Simulation summary

| crystal | system | method | remark | result |
|---|---|---|---|---|
| amorphous indium gallium oxide with an atomic In:Ga ratio of 2:1 | In atom (bonded to 5 O; to 6 O without the defect; 3.12 Å from the defect) at two interstitial H from a split H2 (charge 0; as one H on metal and a hydroxyl; the metals nearest to either H are In at 1.7 Å, Ga at 2.5 Å, In at 2.7 Å, In at 2.8 Å and In at 3.0 Å) | LAK on r²SCAN geometries | such values missed their lab check, which had only other elements; a learned potential made the glass | quadrupole coupling constant C_Q of ¹¹⁵In 234 MHz |
| amorphous indium zinc oxide with an atomic In:Zn ratio of 5:1 | In atom (neighbours O at 2.15, 2.18, 2.19 and 2.19 Å; H at 1.84 Å; nearest metal Zn at 2.86 Å; 1.84 Å from the defect) at an O vacancy holding one H (charge -1; as H on metal; the missing O was bonded to 4 In; nearest metals In at 1.7 Å, In at 2.4 Å, In at 2.4 Å, In at 2.8 Å and Zn at 3.4 Å) | DFT-r2SCAN | such values missed their lab check, which had only other elements; a learned potential made the glass; metals trap two of the electrons, and in HSE06 such forms are almost never as stable as charge +1 | quadrupole coupling constant C_Q of ¹¹⁵In 298 MHz; EFG asymmetry parameter η 0.39 |
| amorphous In2O3 (a-In2O3) | In atom (bonded to 6 O at 2.08 to 2.39 Å), quenched structure 5, no defects | r²SCAN with semicore states | such values missed their lab check, which had only other elements; a learned potential made the glass | quadrupole coupling constant C_Q of ¹¹⁵In 121 MHz |
| amorphous indium zinc oxide with an atomic In:Zn ratio of 2:1 | In atom (bonded to 5 O; 3.64 Å from the defect) at interstitial H (charge +1; as a hydroxyl; nearest metals Zn at 2.4 Å, In at 2.6 Å, Zn at 2.8 Å, In at 2.9 Å and In at 2.9 Å) | HSE06 on r²SCAN geometries | such values missed their lab check, which had only other elements; a learned potential made the glass | quadrupole coupling constant C_Q of ¹¹⁵In 361 MHz |
| amorphous mixed oxide of indium, gallium and zinc in the atomic proportions 3:2:1 | In atom (bonded to 5 O; 3.09 Å from the defect) at an O vacancy (charge +2; the missing O was bonded to 1 In, 1 Ga and 1 Zn; nearest metals Ga at 2.2 Å, In at 2.5 Å, Zn at 2.6 Å, In at 3.1 Å and Ga at 3.5 Å) | HSE06 on r²SCAN geometries | such values missed their lab check, which had only other elements; a learned potential made the glass | quadrupole coupling constant C_Q of ¹¹⁵In -328 MHz |